Simulation summary

GaAlN2 (P3m1)
functional: DFT-PBE
cell volume per atom: 11 Å³ per atom

ordered In₀.₂₅Ga₀.₇₅P₀.₇₅As₀.₂₅ (Cm), -1% equibiaxial strain in (001)
functional: GFN1-xTB (tight binding)
E(ε) − E(0): 1.679 meV/atom
mean in-plane stress (negative in compression): -1.172 GPa

SrMn₂As₂ (P-3m1), AFM, alternating (11-20) planes
functional: DFT (LDA)
cell volume per atom: 19 Å³ per atom

Cs₄BiNbI₁₂ (R-3m)
functional: DFT-PBEsol
remark: doubtful
electron effective mass m*: 2.03 mₑ